NpPu6O12 (space group R-3) by r2SCAN meta-GGA -> ρ_calc 10.92 g/cm^3, ΔE vs. competing phases -9 meV per atom, E_coh 6.59 eV per atom, electronic density of states at the Fermi level N(E_F) 1.11 per eV per atom